Q: What does DFT (LDA) give for Cl-site S (S_Cl) in tetragonal ordered AcOBr0.5Cl0.5 in P4mm (1 in 4)?
A: The cell spin magnetic moment is 1 μ_B and the highest spin moment of any atom is 0.398 μ_B.

Task: estimate the DFT-PBEsol result for Al-site Cd (Cd_Al) in hexagonal ordered InGa0.5Al0.5O3 in P-6m2 (1 in 4).
Answer: cell spin magnetic moment 0.998 μ_B and highest spin moment of any atom 0.138 μ_B

Q: What does PBE+D3(BJ) give for S-site P (P_S) (site 1 of 4) in trigonal HfSnS4 in P3m1 (1 in 16) (remark: doubtful)?
A: The cell spin magnetic moment is 0.225 μ_B and the highest spin moment of any atom is 0.036 μ_B.

Task: estimate the DFT-PBE result for Sn-site Nb (Nb_Sn) (next to 6 Se) in trigonal ordered SnS0.5Se1.5 in P3m1 (1 in 8) (remark: doubtful).
Answer: cell spin magnetic moment 0.234 μ_B and highest spin moment of any atom 0.128 μ_B

Task: estimate the WC result for Al-site Hg (Hg_Al) (site 3 of 3) in monoclinic In2GaAl3N6 in Cm (16.7% Hg) (remark: doubtful).
Answer: cell spin magnetic moment 0.065 μ_B and highest spin moment of any atom 0.021 μ_B

Q: What does DFT-PBE give for a neutral Zn-site vacancy (V_Zn) in tetragonal BeZnO2 in I-42d (32-atom cell)?
A: The cell spin magnetic moment is 2 μ_B and the highest spin moment of any atom is 0.356 μ_B.

Q: What does DFT-PBE give for a neutral H-site vacancy (V_H) in cubic NaH in Fm-3m (32-atom cell)?
A: The cell spin magnetic moment is 1 μ_B and the highest spin moment of any atom is 0.020 μ_B.

Task: estimate the DFT-PBE result for O-site P (P_O) (site 1 of 2) in rhombohedral PbAl2SnO6 in R3 (8.33% P).
Answer: cell spin magnetic moment 1 μ_B and highest spin moment of any atom 0.287 μ_B

Q: What does DFT-PBE give for O-site N (N_O) (site 2 of 3) in orthorhombic Ta2O5 in Cmmm (5% N)?
A: The cell spin magnetic moment is 1 μ_B and the highest spin moment of any atom is 0.515 μ_B.

Q: What does DFT (LDA) give for Bi-site Se (Se_Bi) in hexagonal Li3Bi in P6_3/mmc (1 in 6) (remark: doubtful: the moment doesn't fit the electron count, so bands are partly filled on this k-mesh)?
A: The cell spin magnetic moment is 0.777 μ_B and the highest spin moment of any atom is 0.012 μ_B.

Q: What does DFT-PBE give for a neutral O vacancy (next to 2 Ta) in K3Ta2NbO9 in P-3m1 (30-atom cell) (remark: doubtful: the moment doesn't fit the electron count, so bands are partly filled on this k-mesh)?
A: The cell spin magnetic moment is 0.789 μ_B and the highest spin moment of any atom is 0.085 μ_B.

Q: What does DFT-PBEsol give for a neutral Zr-on-Ba antisite defect (Zr_Ba) in cubic ordered Ba0.5Sr0.5Zr0.5Ti0.5O3 in F-43m (40-atom cell) (remark: doubtful: the moment doesn't fit the electron count, so bands are partly filled on this k-mesh)?
A: The cell spin magnetic moment is 1.323 μ_B and the highest spin moment of any atom is 0.580 μ_B.

Q: What does DFT-PBEsol give for a neutral Zn-site vacancy (V_Zn) in cubic ordered ZnTe0.75S0.25 in P-43m (32-atom cell) (remark: doubtful: the moment doesn't fit the electron count, so bands are partly filled on this k-mesh)?
A: The cell spin magnetic moment is 0.880 μ_B and the highest spin moment of any atom is 0.089 μ_B.

Q: What does DFT-r2SCAN give for a neutral N-site vacancy (V_N) (site 9 of 16) in triclinic Si2GeN4 in P1 (28-atom cell) (remark: doubtful)?
A: The cell spin magnetic moment is 0.500 μ_B and the highest spin moment of any atom is 0.047 μ_B.

Task: estimate the DFT-r2SCAN result for O-site F (F_O) (site 2 of 4) in tetragonal Na2La2Si3O10 in I4/mmm (5% F) (remark: doubtful).
Answer: cell spin magnetic moment 0.250 μ_B and highest spin moment of any atom 0.020 μ_B

Q: What does DFT-r2SCAN give for a neutral Ga-on-P antisite defect (Ga_P) (site 2 of 3) in monoclinic ordered In0.8Ga0.2P0.6As0.4 in Cm (30-atom cell) (remark: doubtful: the moment doesn't fit the electron count, so bands are partly filled on this k-mesh)?
A: The cell spin magnetic moment is 1 μ_B and the highest spin moment of any atom is 0.119 μ_B.

Q: What does PBE+D3(BJ) give for Br substituting for S (site 2 of 2) in In3GaSe2S2 in P3m1 (1 in 8) (remark: doubtful: the moment doesn't fit the electron count, so bands are partly filled on this k-mesh)?
A: The cell spin magnetic moment is 0.556 μ_B and the highest spin moment of any atom is 0.034 μ_B.

Task: estimate the DFT-PBEsol result for Ti-site In (In_Ti) in cubic TiSiO4 in F-43m (1 in 4).
Answer: cell spin magnetic moment 0.999 μ_B and highest spin moment of any atom 0.103 μ_B

Q: What does PBE+D3(BJ) give for Sn-site Al (Al_Sn) in trigonal ZrSnS4 in P3m1 (1 in 4) (remark: doubtful)?
A: The cell spin magnetic moment is 0.154 μ_B and the highest spin moment of any atom is 0.012 μ_B.

Task: estimate the DFT-PBEsol result for a neutral Y-site vacancy (V_Y) (site 2 of 2) in monoclinic ordered YTa0.5Nb0.5O4 in C2 (24-atom cell) (remark: doubtful: the moment doesn't fit the electron count, so bands are partly filled on this k-mesh).
Answer: cell spin magnetic moment 1.639 μ_B and highest spin moment of any atom 0.185 μ_B

Q: What does DFT-PBEsol give for Ga-site Ge (Ge_Ga) (site 1 of 4) in rhombohedral Ga4Al3PAs6 in R3m (8.33% Ge) (remark: doubtful)?
A: The cell spin magnetic moment is 0.250 μ_B and the highest spin moment of any atom is 0.037 μ_B.

Q: What does DFT-PBEsol give for N-site O (O_N) in willemite-II Si3N4 (6.25% O) (remark: doubtful)?
A: The cell spin magnetic moment is 0.282 μ_B and the highest spin moment of any atom is 0.011 μ_B.

Q: What does DFT-PBE give for Si-site Al (Al_Si) (site 5 of 6) in rhombohedral ordered Ge0.4Si0.6 in R3m (1 in 24) (remark: doubtful)?
A: The cell spin magnetic moment is 0.323 μ_B and the highest spin moment of any atom is 0.012 μ_B.

Task: estimate the DFT-PBE result for a neutral Si-site vacancy (V_Si) (site 7 of 9) in trigonal ordered Ge0.25Si0.75 in P3m1 (36-atom cell) (remark: doubtful).
Answer: cell spin magnetic moment 0.368 μ_B and highest spin moment of any atom 0.025 μ_B

Task: estimate the DFT-PBE result for O-site N (N_O) in monoclinic Ag2PbO2 in C2/c (25% N) (remark: doubtful: the moment doesn't fit the electron count, so bands are partly filled on this k-mesh).
Answer: cell spin magnetic moment 0.703 μ_B and highest spin moment of any atom 0.237 μ_B

Task: estimate the PBE+D3(BJ) result for a neutral In-on-As antisite (site 1 of 2) in InAl3NAs3 in Cm (32-atom cell) (remark: doubtful).
Answer: cell spin magnetic moment 0.165 μ_B and highest spin moment of any atom 0.049 μ_B

Task: estimate the DFT (LDA) result for Se substituting for Br in a sheet of MoAsBr (1 in 12) (remark: doubtful).
Answer: cell spin magnetic moment 0.000 μ_B and highest spin moment of any atom 0.000 μ_B

Q: What does DFT (LDA) give for Zn-site Ag (Ag_Zn) in orthorhombic ordered Mg0.5Zn0.5O in Pmn2_1 (1 in 8)?
A: The cell spin magnetic moment is 1 μ_B and the highest spin moment of any atom is 0.300 μ_B.

Task: estimate the DFT-PBEsol result for a neutral Hf-on-Sb antisite defect (Hf_Sb) (4-fold site) in rhombohedral ordered Hf0.5Ti0.5CoSb in R3m (24-atom cell).
Answer: cell spin magnetic moment 0.963 μ_B and highest spin moment of any atom 0.086 μ_B

Q: What does WC give for Au substituting for Zn in Mg3Zn2O5 in C2/m (1 in 6)?
A: The cell spin magnetic moment is 1 μ_B and the highest spin moment of any atom is 0.446 μ_B.

Task: estimate the DFT-PBEsol result for O-site P (P_O) in rock salt MgO (1 in 16).
Answer: cell spin magnetic moment 0.999 μ_B and highest spin moment of any atom 0.292 μ_B

Q: What does PBE0 give for a neutral As-site vacancy (V_As) in tetragonal NaZnAs in P4/nmm (24-atom cell) (remark: doubtful)?
A: The cell spin magnetic moment is 0.000 μ_B and the highest spin moment of any atom is 0.000 μ_B.